Calculated properties

Task: estimate the hybrid DFT (HSE06) result for the (100) surface plane of NiLaSiN [#129] (5.7 Å film).
Answer: work function 2.90 eV

Task: estimate the DFT (r2SCAN) result for the (100) surface plane of InTa₄ [#12] (20.3 Å film).
Answer: work function 4.26 eV

Task: estimate the DFT (r2SCAN) result for the (100) surface plane of In₃Ru [#136] (14.0 Å film).
Answer: work function 4.05 eV

Q: What does WC give for the (110) surface plane of Nb₄N₅ [#87] (19.3 Å film)?
A: The work function is 3.33 eV.

Q: What does DFT (r2SCAN) give for the (110) surface plane of PdPt₂Fe₃ [#123] (7.6 Å film)?
A: The work function is 4.82 eV.

Task: estimate the DFT-PBEsol result for the (101) surface plane of Cu₂Ag₃ [#123] (11.1 Å film).
Answer: work function 4.40 eV

Task: estimate the DFT-PBEsol result for the (110) surface plane of TiZr₂Hf₂N₅ [#107] (9.0 Å film).
Answer: work function 2.29 eV

Task: estimate the r²SCAN+SOC result for the (010) surface plane of ZnRu₆V₅ [#65] (18.9 Å film).
Answer: work function 4.88 eV

Task: estimate the hybrid DFT (HSE06) result for the (11-20) surface plane of ZnCuPdCa [#160] (8.5 Å film).
Answer: work function 3.71 eV

Q: What does DFT (r2SCAN) give for the (10-10) surface plane of Al₃MnY₃Ge₂ [#189] (11.9 Å film) (remark: not the ground state)?
A: The work function is 2.97 eV.

Q: What does DFT (r2SCAN) give for the (101) surface plane of Ru₅Hf₄Y [#123] (12.7 Å film)?
A: The work function is 3.57 eV.

Task: estimate the DFT (r2SCAN) result for a (100)-oriented slab of Ni₂Co₃Fe₂ (about 8 Å thick (on the ordered crystal's own axes), with Cu for the outermost Fe).
Answer: work function 4.47 eV